DFT results

compound  symmetry  method  result
orthorhombic ZnAgNaCl4  Imma, No. 74  r2SCAN + spin-orbit coupling  spin splitting ΔEVB 0.00 meV; α (VB spin splitting) 0.00 eV Å; energy separation of the spin-split conduction bands 0.00 meV; coefficient α of the linear-in-k spin splitting in the conduction band 0.00 eV Å
cubic Au2BaF12  P-43m, No. 215  r2SCAN + spin-orbit coupling  spin splitting ΔEVB 6 meV; energy separation of the spin-split conduction bands 0.00 meV
trigonal Ga2CoLa3O9  P-3m1, No. 164  r2SCAN + spin-orbit coupling  spin splitting ΔEVB 0.00 meV; α (VB spin splitting) 0.00 eV Å; energy separation of the spin-split conduction bands 0.00 meV; coefficient α of the linear-in-k spin splitting in the conduction band 0.00 eV Å
Rb2MgHgF6  Fm-3m  r2SCAN + spin-orbit coupling  spin splitting ΔEVB 0.00 meV; α (VB spin splitting) 0.00 eV Å; energy separation of the spin-split conduction bands 0.00 meV; coefficient α of the linear-in-k spin splitting in the conduction band 0.00 eV Å
monoclinic TaCoO4  P2/c, No. 13  r2SCAN + spin-orbit coupling  spin splitting ΔEVB 0.00 meV; α (VB spin splitting) 0.00 eV Å; energy separation of the spin-split conduction bands 0.00 meV; coefficient α of the linear-in-k spin splitting in the conduction band 0.00 eV Å
hexagonal Al2Cs3H9  P63/mmc, No. 194  r2SCAN + spin-orbit coupling  spin splitting ΔEVB 0.00 meV; α (VB spin splitting) 0.00 eV Å; energy separation of the spin-split conduction bands 0.00 meV; coefficient α of the linear-in-k spin splitting in the conduction band 0.00 eV Å
BiF5  C2/c  r2SCAN + spin-orbit coupling  spin splitting ΔEVB 0.00 meV; α (VB spin splitting) 0.00 eV Å; energy separation of the spin-split conduction bands 0.00 meV; coefficient α of the linear-in-k spin splitting in the conduction band 0.00 eV Å
cubic BiLiCs2F6  Fm-3m, No. 225  r2SCAN + spin-orbit coupling  spin splitting ΔEVB 0.00 meV; α (VB spin splitting) 0.00 eV Å; CB split-off energy 1.71 eV; energy separation of the spin-split conduction bands 0.00 meV; coefficient α of the linear-in-k spin splitting in the conduction band 0.00 eV Å
NH4Al(CO3)(OH)2  Pnma  r2SCAN + spin-orbit coupling  spin splitting ΔEVB 0.00 meV; α (VB spin splitting) 0.00 eV Å; energy separation of the spin-split conduction bands 0.00 meV; coefficient α of the linear-in-k spin splitting in the conduction band 0.00 eV Å
K5H3Br2  C2/m  r2SCAN + spin-orbit coupling  spin splitting ΔEVB 0.00 meV; α (VB spin splitting) 0.00 eV Å; energy separation of the spin-split conduction bands 0.00 meV; coefficient α of the linear-in-k spin splitting in the conduction band 0.00 eV Å
rhombohedral Ca2NaRbCl6  R3, No. 146  r2SCAN + spin-orbit coupling  spin splitting ΔEVB 44 meV; α (VB spin splitting) 0.27 eV Å; energy separation of the spin-split conduction bands 0.00 meV
monoclinic Na3MgCO7P  P21/m, No. 11  r2SCAN + spin-orbit coupling  spin splitting ΔEVB 0.00 meV; α (VB spin splitting) 0.00 eV Å; energy separation of the spin-split conduction bands 0.00 meV; coefficient α of the linear-in-k spin splitting in the conduction band 0.00 eV Å
monoclinic HgPbK2F8  P2/m, No. 10  r2SCAN + spin-orbit coupling  spin splitting ΔEVB 0.00 meV; α (VB spin splitting) 0.00 eV Å; energy separation of the spin-split conduction bands 0.00 meV; coefficient α of the linear-in-k spin splitting in the conduction band 0.00 eV Å
orthorhombic Ac2LiRbO4  Cmcm, No. 63  r2SCAN + spin-orbit coupling  spin splitting ΔEVB 0.00 meV; α (VB spin splitting) 0.00 eV Å; energy separation of the spin-split conduction bands 0.00 meV; coefficient α of the linear-in-k spin splitting in the conduction band 0.00 eV Å
monoclinic TlAsO2  Cc, No. 9  r2SCAN + spin-orbit coupling  spin splitting ΔEVB 7 meV; α (VB spin splitting) 0.08 eV Å; energy separation of the spin-split conduction bands 13 meV; coefficient α of the linear-in-k spin splitting in the conduction band 0.36 eV Å
tetragonal Mg2Cs3H7  I4/mmm, No. 139  r2SCAN + spin-orbit coupling  spin splitting ΔEVB 0.00 meV; α (VB spin splitting) 0.00 eV Å; energy separation of the spin-split conduction bands 0.00 meV; coefficient α of the linear-in-k spin splitting in the conduction band 0.00 eV Å
monoclinic Na2InCO7P  P21/m, No. 11  r2SCAN + spin-orbit coupling  spin splitting ΔEVB 0.00 meV; α (VB spin splitting) 0.00 eV Å; energy separation of the spin-split conduction bands 0.00 meV; coefficient α of the linear-in-k spin splitting in the conduction band 0.00 eV Å
tetragonal WZrMgO6  P42nm, No. 102  r2SCAN + spin-orbit coupling  spin splitting ΔEVB 0.00 meV; energy separation of the spin-split conduction bands 44 meV
C9H15NOS  P-1  r2SCAN + spin-orbit coupling  spin splitting ΔEVB 0.00 meV; α (VB spin splitting) 0.00 eV Å; energy separation of the spin-split conduction bands 0.00 meV; coefficient α of the linear-in-k spin splitting in the conduction band 0.00 eV Å
Zr2O(PO4)2  Cmce  r2SCAN + spin-orbit coupling  spin splitting ΔEVB 0.00 meV; α (VB spin splitting) 0.00 eV Å; energy separation of the spin-split conduction bands 0.00 meV; coefficient α of the linear-in-k spin splitting in the conduction band 0.00 eV Å
monoclinic ZnCa2F6  P21/c, No. 14  r2SCAN + spin-orbit coupling  spin splitting ΔEVB 0.00 meV; α (VB spin splitting) 0.00 eV Å; energy separation of the spin-split conduction bands 0.00 meV; coefficient α of the linear-in-k spin splitting in the conduction band 0.00 eV Å
Cs(H3PO4)(H2PO4)  P21/c  r2SCAN + spin-orbit coupling  spin splitting ΔEVB 0.00 meV; α (VB spin splitting) 0.00 eV Å; energy separation of the spin-split conduction bands 0.00 meV; coefficient α of the linear-in-k spin splitting in the conduction band 0.00 eV Å
CsLi2LaI6  R-3  r2SCAN + spin-orbit coupling  spin splitting ΔEVB 0.00 meV; α (VB spin splitting) 0.00 eV Å; energy separation of the spin-split conduction bands 0.00 meV; coefficient α of the linear-in-k spin splitting in the conduction band 0.00 eV Å
tetragonal PdRb5O2I  P4/mmm, No. 123  r2SCAN + spin-orbit coupling  spin splitting ΔEVB 0.00 meV; α (VB spin splitting) 0.00 eV Å; energy separation of the spin-split conduction bands 0.00 meV; coefficient α of the linear-in-k spin splitting in the conduction band 0.00 eV Å
C9H10N2  P21  r2SCAN + spin-orbit coupling  spin splitting ΔEVB 0.00 meV; energy separation of the spin-split conduction bands 0.00 meV
triclinic VRb2Te2S  P-1, No. 2  r2SCAN + spin-orbit coupling  spin splitting ΔEVB 0.00 meV; α (VB spin splitting) 0.00 eV Å; energy separation of the spin-split conduction bands 0.00 meV; coefficient α of the linear-in-k spin splitting in the conduction band 0.00 eV Å
RbMgAlCl6  P-31c  r2SCAN + spin-orbit coupling  spin splitting ΔEVB 0.00 meV; α (VB spin splitting) 0.00 eV Å; energy separation of the spin-split conduction bands 0.00 meV; coefficient α of the linear-in-k spin splitting in the conduction band 0.00 eV Å
monoclinic V2AgLiO4F4  P2/c, No. 13  r2SCAN + spin-orbit coupling  spin splitting ΔEVB 0.00 meV; α (VB spin splitting) 0.00 eV Å; energy separation of the spin-split conduction bands 0.00 meV; coefficient α of the linear-in-k spin splitting in the conduction band 0.00 eV Å
ullmannite-type IrSbSe  P213, No. 198  r2SCAN + spin-orbit coupling  spin splitting ΔEVB 170 meV; energy separation of the spin-split conduction bands 72 meV
monoclinic Y2OS2  P21/c, No. 14  r2SCAN + spin-orbit coupling  spin splitting ΔEVB 0.00 meV; α (VB spin splitting) 0.00 eV Å; energy separation of the spin-split conduction bands 0.00 meV; coefficient α of the linear-in-k spin splitting in the conduction band 0.00 eV Å
trigonal SnNaKF6  P312, No. 149  r2SCAN + spin-orbit coupling  spin splitting ΔEVB 2 meV; energy separation of the spin-split conduction bands 0.00 meV
Sr3Ca2Si2N6  C2/c  r2SCAN + spin-orbit coupling  spin splitting ΔEVB 0.00 meV; α (VB spin splitting) 0.00 eV Å; energy separation of the spin-split conduction bands 0.00 meV; coefficient α of the linear-in-k spin splitting in the conduction band 0.00 eV Å